{"compound": "Bi2ZnBa2", "space_group": "#72", "system": "(010) surface plane, outermost layer Ba, subsurface Bi", "method": "r2SCAN+rVV10", "surface energy [J/m²]": 0.40}
{"compound": "Ga2PdSc", "space_group": "#63", "system": "(010) surface plane, outermost layer Sc, subsurface 2 Ga", "method": "DFT (r2SCAN)", "surface energy [J/m²]": 1.32}
{"compound": "SnSc3B", "space_group": "#221", "system": "(110) surface plane, outermost layer a half layer of Sc, subsurface ScSnB", "method": "DFT (r2SCAN)", "surface energy [J/m²]": 1.64}
{"compound": "YbRh", "space_group": "Pm-3m", "system": "(100) surface, ending in half a plane of Rh over Yb", "method": "DFT (r2SCAN)", "surface energy [J/m²]": 1.85}
{"compound": "PdMg2Y", "space_group": "#63", "system": "(100) surface plane, outermost layer PdMg2Y, subsurface PdMg2Y", "method": "DFT (r2SCAN)", "surface energy [J/m²]": 1.12}
{"compound": "boron carbide (B13C2)", "system": "(0001) surface plane, outermost layer a half layer of B, subsurface 3 B", "method": "DFT (r2SCAN)", "surface energy [J/m²]": 2.54}
{"compound": "Sm(IO3)3·2H2O", "space_group": "P-1", "system": "(100) surface, ending in half a plane of O over half a plane of O and O", "method": "r2SCAN+rVV10", "surface energy [J/m²]": 0.51}
{"compound": "half-Heusler CuMnSb", "system": "(110) surface plane, outermost layer CuMnSb, subsurface CuMnSb", "method": "DFT (r2SCAN)", "surface energy [J/m²]": 0.89}
{"compound": "RhGaO3", "space_group": "#148", "system": "(0001) surface plane, outermost layer Ga, subsurface 3 O", "method": "DFT (r2SCAN)", "surface energy [J/m²]": 1.09}
{"compound": "IrSiTe", "space_group": "#14", "system": "(001) surface plane, outermost layer Te, subsurface Si", "method": "DFT (r2SCAN)", "surface energy [J/m²]": 1.17}
{"compound": "Zn2Mg5", "space_group": "#15", "system": "(001) surface plane, outermost layer Mg, subsurface Zn", "method": "DFT (r2SCAN)", "surface energy [J/m²]": 0.87}
{"compound": "L10 IrTi", "system": "(001) surface plane, outermost layer a half layer of Ti, subsurface Ir", "method": "DFT (r2SCAN)", "surface energy [J/m²]": 2.62}
{"compound": "SrCa6Ag2", "space_group": "C2/m", "system": "(001) surface, ending in half a plane of Sr over Ca", "method": "DFT (r2SCAN)", "surface energy [J/m²]": 0.49}
{"compound": "FeCa4N4", "space_group": "#73", "system": "(001) surface plane, outermost layer N, subsurface 2 Ca", "method": "DFT (r2SCAN)", "surface energy [J/m²]": 1.11}
{"compound": "NiAuIn2", "space_group": "P-3m1", "system": "(10-10) surface, ending in In over NiAu", "method": "DFT (r2SCAN)", "surface energy [J/m²]": 0.85}
{"compound": "WSr2O5", "space_group": "#15", "system": "(100) surface plane, outermost layer Sr, subsurface 2 O", "method": "DFT (r2SCAN)", "surface energy [J/m²]": 0.82}
{"compound": "MgBaSi", "space_group": "#62", "system": "(101) surface plane, outermost layer Ba, subsurface BaSi", "method": "DFT (r2SCAN)", "surface energy [J/m²]": 0.52}
{"compound": "LaAuSb2", "space_group": "P4/nmm", "system": "(101) surface, ending in Sb over AuSb", "method": "r2SCAN+rVV10", "surface energy [J/m²]": 0.89}
{"compound": "Nb2CaO6", "space_group": "#12", "system": "(001) surface plane, outermost layer a half layer of Ca, subsurface O", "method": "DFT (r2SCAN)", "surface energy [J/m²]": 0.98}
{"compound": "CuHo3SiS7", "space_group": "#173", "system": "(10-10) surface plane, outermost layer S, subsurface S and Ho", "method": "DFT (r2SCAN)", "surface energy [J/m²]": 0.68}
{"compound": "Ta3B4", "space_group": "#71", "system": "(112) surface plane, outermost layer B, subsurface TaB", "method": "DFT (r2SCAN)", "surface energy [J/m²]": 2.74}
{"compound": "In2BaP2", "space_group": "#194", "system": "(0001) surface plane, outermost layer In, subsurface P", "method": "r2SCAN+rVV10", "surface energy [J/m²]": 1.09}
{"compound": "VAlO3", "space_group": "#2", "system": "(010) surface plane, outermost layer O, subsurface Al", "method": "r2SCAN+U", "surface energy [J/m²]": 1.93}
{"compound": "IrAsS4", "space_group": "C2/m", "system": "(100) surface, ending in S over S and IrAs", "method": "r2SCAN+rVV10", "surface energy [J/m²]": 0.18}